First-principles data

wolframite-type magnesium molybdate in P2/c, #13, Bi_Mo, 1 in 4 / DFT-HSE06 (remark: doubtful: it includes the strain energy of another functional's geometry) / substitution energy 7.77 eV
monoclinic NaLiPdZnO4 in P2/m, #10 / vdW-DF (remark: doubtful: the cell and its end members may not have kept one structure) / energy of mixing from Na2PdZnO4 and Li2PdZnO4 in the P2/m structure 44.96 meV/atom
trigonal ordered Mg0.125Zn0.875S0.875Se0.125 in P3m1, #156, V_Zn^{0} (site 2 of 7), 48-atom cell, from the pure elements / DFT (LDA) (remark: doubtful: it includes the strain energy of another functional's geometry) / defect formation energy 4.10 eV
tetragonal La3Fe2B2N3 in I4/mmm, #139, (100)-oriented surface, 5.5 Å film / DFT-PBEsol / work function 2.81 eV
orthorhombic LaIrIn4 in Pmma, #51, (001)-oriented surface, 22.3 Å film / DFT-HSE06 (remark: doubtful: it includes the strain energy of another functional's geometry) / surface energy 0.90 J/m²
trigonal Cd2Zn4S3Se3 in P3m1, #156, P_S (site 1 of 3), 1 in 12 / DFT-PBEsol (remark: doubtful) / net spin moment of the cell 0.260 μB / largest spin moment on one atom 0.019 μB
NbPd3 in P63/mmc / PBEsol+DMFT / largest lasting moment of a d shell in the paramagnet 0.187 μB / largest instantaneous moment of a d shell 1.774 μB / mass enhancement of the quasiparticles 1.146
MgTi5N6 in C2/m, (010) surface, 4.5 Å film / SevenNet-0 (machine-learned potential) / surface energy 2.86 J/m²
Sc7CBr12 in R3 / DFT (LDA) (remark: doubtful: a missing or small moment may come from starting with too little spin, or none) / density of states within about 0.4 eV of the Fermi level 0.416 states/eV per atom
monoclinic ordered Ga0.4Al0.6P in C2, #5, (100)-oriented surface, 4.3 Å film / DFT-PBEsol / ionization potential 5.59 eV
monoclinic RhTaO4 in P2/c, #13, (001)-oriented surface, 10.2 Å film / DFT-HSE06 / electron affinity 4.94 eV
hexagonal vanadium(II) sulfide (VS) in P-6m2, #187, (11-20)-oriented surface, 10.9 Å film / DFT-PBEsol / density of states within about 0.2 eV of the Fermi level 0.726 states/eV per atom / spin polarisation near the Fermi level 14.12 % / largest spin moment on one atom 1.391 μB
K2AuBi in Cmcm, Ge substituting for Bi, 1 in 8 / PET-OMat-S (machine-learned potential) / substitution energy 0.74 eV
tetragonal SrCa2Ga in P4/mmm, #123, (110)-oriented surface, 10.6 Å film / DFT-PBEsol / calculated band gap 0.00 eV
damiaoite (PtIn2), Al_Pt, 1 in 8 / DFT-PBEsol (remark: doubtful) / substitution energy 1.76 eV
tetragonal Co8Ge in I4/mmm, #139, Ge_Co^{0} (next to 11 Co and 1 Ge), 27-atom cell, Co-rich / DFT-PBEsol / defect formation energy 0.30 eV
trigonal LaIrSn in P31m, #157, As_Sn, 1 in 9 / r2SCAN+SOC (remark: doubtful: it includes the strain energy of another functional's geometry) / substitution energy -0.16 eV
monoclinic tin dichloride (SnCl2) in C2/m, #12, Sn_i^{0}, 27-atom cell, Cl-rich / DFT-r2SCAN (remark: doubtful: it includes the strain energy of another functional's geometry) / defect formation energy 4.63 eV
rhombohedral Pd3AuSb8 in R-3, #148, (0001)-oriented surface, 7.5 Å film / DFT-HSE06 / density of states within about 0.2 eV of the Fermi level 0.525 states/eV per atom
tetragonal zircon bismuth vanadium tetraoxide, In_V, 1 in 6 / DFT-PBEsol / lattice constant a 7.233 Å / lattice constant c 6.545 Å / mean distance from the doped site to its 4 nearest neighbours 2.022 Å / change in volume per atom 0.221 %
Mg3Ge2 in P43212 / DFT-PBEsol / density of states within about 0.4 eV of the Fermi level 0.311 states/eV per atom
CaRh2GaSi in I4mm / DFT-PBEsol / energy of formation -0.87 eV per atom
trigonal ordered Hf0.5Zr0.5As0.5P0.5 in P-3m1, #164, V_Zr^{0}, 32-atom cell, from the pure elements / DFT-r2SCAN (remark: doubtful) / defect formation energy 3.92 eV
monoclinic ordered CsK0.5Rb0.5Se3 in Cm, #8 / DFT-PBEsol / energy of formation -0.81 eV per atom
trigonal LaHfSbO6 in P312, #149 / DFT-PBEsol (remark: without LO-TO splitting) / top optical phonon 650 cm⁻¹
Mg3Ir2Ag, (110) film, about 11 Å thick (on the ordered crystal's own axes), with Cu for the outermost Ag / DFT-PBEsol / density of states within about 0.2 eV of the Fermi level 0.472 states/eV per atom
Ba3MoO6 in C2/m, Pb substituting for Ba (6-fold site), 1 in 12 / DFT-HSE06 (remark: doubtful: it includes the strain energy of another functional's geometry) / substitution energy 3.67 eV
monoclinic HfTa2Te6 in C2/m, #12, free-standing 2D crystal, 1 layer / optPBE-vdW / energy of formation -0.38 eV per atom
monoclinic iron difluoride (FeF2) in C2/m, #12, (110)-oriented surface, 12.0 Å film / DFT-PBEsol (remark: not the ground state) / net moment 1.33 μB per atom
cubic V6IrGa in Pm-3, #200, Li_Ga, 1 in 4 / MACE-MPA-0 (machine-learned potential) / substitution energy 2.54 eV
trigonal Ta5NbAs3P3 in P3m1, #156 / TM / density of states within about 0.4 eV of the Fermi level 0.209 states/eV per atom
orthorhombic IrPdSi2 in Pmc21, #26, (010)-oriented surface, 12.1 Å film / r2SCAN+SOC / surface energy 1.97 J/m²